Simulation summary

Formula; System; Functional; Remark; Minimum Al–Al bond length [Å]; Longest Al-Al bond distance [Å]; Minimum Al–F bond distance to the adsorbed species [Å]; Maximum Al–F bond distance to the adsorbate [Å]
clean (111) surface of aluminum; "surface Al atom (bonded to 3 Al, and to 2 F of the adsorbate; 1.3 Å above the adsorbate-free surface's top heavy atom) beside the adsorbed product of the step MoF6 → MoF5* + F*, surface concentration Γ = 0.91 nm⁻²"; r2SCAN+rVV10; the product may have lower forms; 2.67; 2.99; 1.76; 1.82